First-principles data

DFT-PBEsol run on Au₅SiSb (P4/mmm), neutral interstitial Si, supercell of 28 atoms finished: greatest distance moved by any host atom = 1.477 Å
DFT (r2SCAN) run on ScAlN₂ (P2/m), neutral H interstitial defect, supercell of 24 atoms finished: greatest distance moved by any host atom = 0.237 Å
DFT (r2SCAN) run on MnCr₂GeS₆ (R3), neutral H interstitial defect, supercell of 30 atoms finished: greatest distance moved by any host atom = 0.313 Å
DFT (r2SCAN) run on Ba3Mn2WO9 (P-3m1), neutral Li interstitial, 30-atom cell finished: greatest distance moved by any host atom = 0.395 Å
DFT (r2SCAN) run on ZrPS (C2/m), neutral N interstitial defect, supercell of 30 atoms finished: greatest distance moved by any host atom = 0.171 Å
DFT (r2SCAN) run on CdHgZn₃Te₅ (P1), neutral interstitial Te, supercell of 30 atoms finished: greatest distance moved by any host atom = 1.420 Å
DFT (r2SCAN) run on Ca5Ga3 (Fmmm), neutral Ga vacancy (site 2 of 3), 32-atom cell finished: greatest distance moved by any host atom = 0.164 Å
DFT (r2SCAN) run on Pd₃AuP₈ (R3̄), neutral B interstitial defect, supercell of 24 atoms finished: greatest distance moved by any host atom = 0.196 Å